DFT results

crystal & symmetry & case & functional & remark & result \\
\hline
beta-MgMoO4 & C2/m & Ta substituting for Mo (site 2 of 2), 1 in 4 & WC & - & net spin moment of the cell 1 μB; largest spin moment on one atom 0.362 μB \\
ZrNbMn2 & Fm-3m & W substituting for Nb, 1 in 8 & DFT-r2SCAN & doubtful & net spin moment of the cell 3.384 μB \\
HgGa2S2Se2 & C2 & neutral Ga vacancy (site 2 of 2), 35-atom cell & DFT (LDA) & - & net spin moment of the cell 1 μB; largest spin moment on one atom 0.232 μB \\
KMo2O2Cl7 & No. 15 & F_Cl center (site 4 of 4), substituted fraction x = 1/14 & DFT-PBEsol & - & net spin moment of the cell 4 μB; largest spin moment on one atom 0.444 μB \\
1T-HfS2 & P-3m1 & Zn substituting for Hf, 1 in 9 & rVV10 & doubtful: the moment doesn't fit the electron count, so bands are partly filled on this k-mesh & net spin moment of the cell 0.889 μB; largest spin moment on one atom 0.106 μB \\
Bi4Si3O12 & I-43d & Mg substituting for Si, 1 in 6 & DFT-r2SCAN & - & net spin moment of the cell 2 μB; largest spin moment on one atom 0.129 μB \\
ordered ZnS0.25Se0.75 & No. 115 & As_Se center (site 2 of 2), substituted fraction x = 1/12 & DFT-PBEsol & doubtful & net spin moment of the cell 0.325 μB; largest spin moment on one atom 0.077 μB \\
ordered W0.25Mo0.75S1.5Te0.5 & No. 156 & Fe_Mo center (site 3 of 3), with 8.33% iron & PBEsol+SOC & - & net spin moment of the cell 2.035 μB; largest spin moment on one atom 1.918 μB; largest orbital moment on one atom, in size 0.023 μB \\
CaInAlF6 (calcium indium aluminum fluoride) & No. 149 & La_Ca center, substituted fraction x = 1/6 & DFT-r2SCAN & - & net spin moment of the cell 1 μB; largest spin moment on one atom 0.108 μB \\
Cs3PS3 & R3m & neutral P-on-S antisite, 28-atom cell & DFT-PBEsol & - & net spin moment of the cell 1 μB; largest spin moment on one atom 0.164 μB \\
LiB6C & No. 38 & neutral V_B center (site 3 of 5), calculated in a cell of 64 atoms & DFT-PBEsol & doubtful & net spin moment of the cell 0.329 μB; largest spin moment on one atom 0.022 μB \\
Ga2SeS & R-3m & neutral Ga-on-S antisite, 32-atom cell & DFT-r2SCAN & doubtful: the moment doesn't fit the electron count, so bands are partly filled on this k-mesh & net spin moment of the cell 0.778 μB; largest spin moment on one atom 0.144 μB \\
SiN2 & Pa-3 & V substituting for Si, 1 in 16 & DFT-r2SCAN & - & net spin moment of the cell 1 μB; largest spin moment on one atom 0.926 μB \\
SrSiO3 & Pm-3m & Rh substituting for Sr, 1 in 8 & TASK & - & net spin moment of the cell 3 μB; largest spin moment on one atom 2.465 μB \\
H2MnOCl2 & No. 62 & P_O center, with 12.5% phosphorus & DSH & - & net spin moment of the cell 39 μB; largest spin moment on one atom 4.682 μB \\
B2 CoSi & - & Pd_Co center, substituted fraction x = 1/16 & DFT-PBEsol & doubtful & net spin moment of the cell 6.718 μB \\
Np2Se5 (neptunium selenide) & No. 137 & Sb_Se center (4-fold site), with 10% antimony & DFT-HSE06 & - & net spin moment of the cell 13.21 μB; largest spin moment on one atom 3.549 μB \\
AgCoF4 (silver cobalt fluoride) & No. 65 & Sn_Co center, substituted fraction x = 1/4 & DFT-r2SCAN & not the ground state & net spin moment of the cell 11 μB; largest spin moment on one atom 3.006 μB \\
galena (PbS) & - & Ge_S center, substituted fraction x = 1/16 & SOGGA & doubtful & net spin moment of the cell 0.253 μB; largest spin moment on one atom 0.050 μB \\
TlCrC2O6 & No. 148 & neutral V_C center, calculated in a cell of 30 atoms & DFT-PBEsol & - & net spin moment of the cell 5 μB; largest spin moment on one atom 1.338 μB \\
SrYCuSe3 (strontium yttrium copper selenide) & No. 63 & Mn_Cu center, substituted fraction x = 1/6 & DFT-r2SCAN & doubtful: the moment doesn't fit the electron count, so bands are partly filled on this k-mesh & net spin moment of the cell 4.222 μB; largest spin moment on one atom 3.954 μB \\
PbC2N2S2 & No. 15 & neutral V_N center, calculated in a cell of 28 atoms & DFT-r2SCAN & - & net spin moment of the cell 1 μB; largest spin moment on one atom 0.184 μB \\
NaAlPH & P63mc & neutral P vacancy, 72-atom cell & DFT (LDA) & doubtful & net spin moment of the cell 0.500 μB; largest spin moment on one atom 0.113 μB \\
stannite-type Cu2CdSiTe4 & - & As_Cd center, substituted fraction x = 1/4 & PBEsol+D3(BJ) & doubtful & net spin moment of the cell 0.111 μB; largest spin moment on one atom 0.024 μB \\
YHBr2 & No. 160 & neutral H_i center, calculated in a cell of 28 atoms & DFT-r2SCAN & - & net spin moment of the cell 1 μB; largest spin moment on one atom 0.049 μB \\
Ca4Al6O13 & I-43m & In substituting for Ca, 1 in 8 & DFT-PBEsol & - & net spin moment of the cell 0.999 μB; largest spin moment on one atom 0.278 μB \\
LiNbO3-type ZnSnO3 & - & Ag_Sn center, substituted fraction x = 1/8 & DD-r2SCANH & - & net spin moment of the cell 1 μB; largest spin moment on one atom 0.507 μB \\
HfSn2S3Se3 & No. 156 & Sb_S center (site 2 of 3), substituted fraction x = 1/12 & r2SCAN+D3(BJ) & doubtful: the moment doesn't fit the electron count, so bands are partly filled on this k-mesh & net spin moment of the cell 0.782 μB; largest spin moment on one atom 0.161 μB \\
In7AlPAs7 & Pmm2 & neutral In-on-As antisite (site 7 of 7), 32-atom cell & DFT (LDA) & doubtful & net spin moment of the cell 0.318 μB; largest spin moment on one atom 0.089 μB \\
KLi2SbSe4 & No. 121 & Bi_Se center, substituted fraction x = 1/16 & DFT-HSE06 & doubtful & net spin moment of the cell 0.000 μB; largest spin moment on one atom 0.000 μB \\
Ga3Al2N4P & No. 8 & Hg_Al center (site 1 of 2), substituted fraction x = 1/6 & r2SCAN+D3(BJ)-ATM & doubtful & net spin moment of the cell 0.333 μB; largest spin moment on one atom 0.068 μB \\
NaCl-type NpN & - & neutral V_Np center, calculated in a cell of 32 atoms & DFT-HSE06 & doubtful & net spin moment of the cell 50.61 μB \\